DFT results

amorphous InGaO_x (In/Ga = 1/1), Ga atom (with a share of the trapped electrons; neighbours O at 1.84, 1.92 and 1.96 Å; nearest metal In at 2.62 Å; 1.5 Å from the defect) at an O vacancy holding one H (charge -1; as H on metal; the missing O was bonded to 2 In and 1 Ga; nearest metals Ga at 1.5 Å, In at 1.8 Å, In at 2.3 Å, Ga at 3.0 Å and Ga at 3.3 Å) by HSE06 on r²SCAN geometries (remark: such values missed their lab check; a learned potential made the glass; it may ionize in a larger cell; metals trap two of the electrons, and in HSE06 such forms are almost never as stable as charge +1) => ⁷¹Ga quadrupolar coupling constant C_Q -20.3 MHz, quadrupole asymmetry parameter η 0.20
O-vacancy defect near the interface of an amorphous HfO₂ film on amorphous In₂O₃, 3.7 Å from interface 1 in a-In₂O₃, coordinated by 3 In by TASK (remark: one site in one model; a lower structure may be missing; the same calculation in HSE06 missed its lab check) => spacing of the (q/q−1) and (q+1/q) charge transition levels, U_eff = ε(q/q−1) − ε(q+1/q), at q = +1 -1.06 eV
hydrolytic cleavage of the tungsten–oxygen bond of the WO₃ model compound WO₂(OH)-OWO₂OH by H2O in an aqueous medium, no extra explicit H2O, [etchant] = 1 M, hydrolytic pathway by ωB97M-V/SMD//B3LYP-D4 (remark: this method missed its lab check; the metal has fewer neighbors than in many solids, so may react far more easily than its film; the metal may hold too few waters; ωB97M-V's barriers on metals are below measured ones; forms with a further bridge, which can be much lower, were left out) => activation free energy at 25 °C (largest rise from the reactants or any earlier minimum) 25.5 kJ mol⁻¹, log10 k (Eyring, per bond, k in s⁻¹, 25 °C, pure water) 8.3
short-circuited Pt(111)/wurtzite AlN(0001)/Pt(111) capacitor, 8 cation planes thick, fcc Pt strained to fit the film, abrupt single-domain model, with 1 N removed and 1 O added for each outermost cation at its top interface, polarized away from the top interface by PBEsol on r²SCAN+rVV10 geometries (remark: not checked against measurements; an electrode reconstructed; an electrode reconstructed in the reference capacitor) => change in conduction band offset at the top electrode relative to the stoichiometric interface -0.61 eV
GeH₂(GeH₃)-GeH₃ + HF reaction in water (Ge-Ge cleavage, Ge cluster model), 1 further explicit water, etchant at 1 mol/L, direct path with no adduct by LC-ωPBE-D3(BJ)/SMD//B3LYP-D4 (remark: this method missed its lab check; ωB97M-V's barriers for Ge and SiGe are far above those from measured etch rates) => activation free energy at 25 °C (largest rise from the reactants or any earlier minimum) 203.0 kJ mol⁻¹, log10 of the Eyring rate constant per bond (s⁻¹) at 25 °C and 1 M etchant -22.8
polar orthorhombic HfO₂ in Pca2₁, C-for-O substitution paired with a Sr-for-Hf substitution, charge +1, at a 3-fold site of O, C1 symmetry, local vibrational mode: the 2nd highest of 2, an asymmetric O-C-O stretch by PBEsol at r²SCAN's lattice (remark: its lab check passed, but had no case like this) => vibrational frequency in the harmonic approximation 984 cm-1
hydroxylated anatase TiO2(001), with 4.7 terminal OH per nm², O atom (bonded to C, and to Ti of the surface) of intact adsorbed MeCHO, coverage 0.78 per nm² by PBEsol ΔSCF on r²SCAN+rVV10 geometries (remark: not checked against measurements; the real surface's full reconstruction is left out; at best metastable, as a reacted form is lower; less sure, as electrons probably drifted into a level that the hole pulls down) => core-level O 1s binding-energy shift (relative to O bonded to C in gaseous MeCHO) -0.22 eV
the reaction CH2CHCHCO* → CH2CCHCO* + H* on Al/Ru-terminated RuAl(110) by rev-vdW-DF2 (remark: this method missed its lab check) => forward activation barrier from the adsorbed reactant 0.68 eV, apparent activation energy relative to the gas-phase reactant -2.15 eV
wurtzite GaN in P63mc, Zn on Ga's site next to a vacancy of Ga, net spin 2 μB at charge -2 and 1 μB at charge -3, in a metastable form at charge -3 by HSE06 (remark: the pair isn't bound at some charges; from an extrapolated curve; such barriers missed their lab check, and real ones can be far lower) => classical electron capture barrier at charge -2 from the configuration coordinate diagram 0.05 eV, E_b,p (classical, CC diagram, q = -3 before capture) 1.65 eV
clean β-Si₃N₄(0001) surface, C atom (bonded to H and 2 C; C-C 1.36 to 1.42 Å; one of 2 alike) of intact adsorbed HfCp(NMe2)3, adsorbate coverage of 0.67 per nm² by r²SCAN on r²SCAN+rVV10 geometries (remark: the surface is metastable, as it has a lower form; partly dissociated, with a bond stretched by over 18%; at best metastable, as a reacted form is lower) => C Bader charge (ground state) -0.08 e, net Bader charge of the core-ionized carbon atom, core-hole charge included -1.26 e, extra electrons in the adsorbate's Bader volumes with the core hole relative to the ground state (overestimate of charge transfer) 0.23, range of initial-state C 1s core-level shifts among like atoms (max − min) 0.34 eV
baddeleyite (ZrO₂), Ge-for-Zr substitution paired with a La-for-Zr substitution, charge 0, spin 1/2, about C1 symmetry, nucleus: Zr with 7 O at 2.02 to 2.37 Å, 2.13 Å from the atom with the most spin by PBEsol on HSE06 geometries (remark: a lower, rearranged state exists; the isotropic part lacks core polarization) => ⁹¹Zr dipolar hyperfine term T (A∥ = a_iso + 2T) -0.63 MHz
CH₂CF₂/Ir(100) by rev-vdW-DF2 => nearest-neighbour C_ads–Ir_surf distance 2.10 Å, C–H bond length in the adsorbate 1.10 Å, internal C-C bond length of the adsorbate 1.50 Å, C–F bond length in the adsorbate 1.38 Å